At the r2SCAN+D3(BJ) level, NbWMoS6 in Cm (-1.5% biaxial strain in the (010) plane) shows a lattice constant a of 12.01 Å, a lattice constant b of 3.247 Å, a lattice constant c of 9.450 Å, a density of 5.876 g/cm³, a mean distance to the nearest neighbour of 2.401 Å and a shortest distance from Mo to its first shell of neighbours of 2.385 Å.
At the revTPSS level, Ge2SbTa in R3m shows a formation energy of 0.15 eV per atom.
According to MACE-MPA-0 (machine-learned potential), WS in P-6m2 (remark: doubtful: it relaxed to a cell whose proportions differ from the given one's by over 8%) has a volume of 14.1 Å³ per atom.
According to DFT-r2SCAN, a two-dimensional structure of S4SnZr (using the ZrSnSe4 cell parameters) has an electron affinity of 6.32 eV.
According to DFT-HSE06, rutile iron(II) fluoride ((001)-plane biaxial strain: +2%, cell clamped out of plane) has a computed band gap of 3.65 eV.
At the DFT-PBEsol level, Ta2N (ditantalum nitride) in P-3m1 shows a lattice constant a of 3.082 Å, a lattice constant c of 4.821 Å, a density of 15.74 g/cm³, a mean distance to the nearest neighbour of 2.160 Å, a shortest distance from Ta to its first shell of neighbours of 2.160 Å and a longest distance from Ta to its first shell of neighbours of 2.160 Å. Measurements on Ta2N (P-3m1) find a = 3.048, c = 4.918 Å (Mo2C type, pseudohexagonal). Measurements on Ta2N (hexagonal L'3, P63/mmc) find a density of 15.86 g/cm³ (X-ray density).
At the revTPSS level, CuF4Sb in Cmmm (at a pressure of 12 GPa) (remark: doubtful) shows a density of states within about 0.2 eV of the Fermi level of 0.450 states/eV per atom.
At the DFT-PBE level, Ca2F6Sr in P-3m1 ((0001)-plane biaxial strain: -3.6%, cell clamped out of plane) shows an energy relative to the unstrained cell of 21.39 meV/atom and a mean in-plane stress, positive in tension of -6.952 GPa.
At the SevenNet-0 (machine-learned potential) level, GaInO6Y2 in P-6m2 (biaxially strained by +1% in the (10-10) plane) shows a volume of 13.9 Å³ per atom.
According to PET-OMAD-S (machine-learned potential), As2Ga2InP in P3m1 has a volume of 23.6 Å³ per atom.
According to DFT (LDA), K in Fm-3m has a density of states within about 0.2 eV of the Fermi level of 0.724 states/eV per atom, a mean Fermi velocity of 8.077 10⁵ m/s and an energy relative to the bcc structure of 0.83 meV/atom.
At the DFT-r2SCAN level, C6HfNbTa3Zr in Cm (+0.75% uniaxial deformation along [001]) shows a lattice constant a of 13.93 Å, a lattice constant b of 3.201 Å, a lattice constant c of 6.467 Å, a density of 11.57 g/cm³, a mean distance to the nearest neighbour of 2.232 Å and a shortest distance from Nb to its first shell of neighbours of 2.226 Å.